We ran r²SCAN on Mn2RuRh3Ge2 in P4/nmm, #129 and found that its net spin moment is 1.14 μB/atom.

When Mg2TcO4 in Imm2 is calculated with PBE, the net spin moment is 0.00 μB/atom.